{"formula": "trigonal BaMg₂Bi₂ (0001)/tetragonal InGaAs₂ (100) [zincblende (110)]", "xc": "r2SCAN+rVV10", "interface separation energy [J/m^2]": 0.786, "shortest nearest-neighbor distance across the interface [Å]": 2.57, "interface dipole Δ [eV]": -0.886}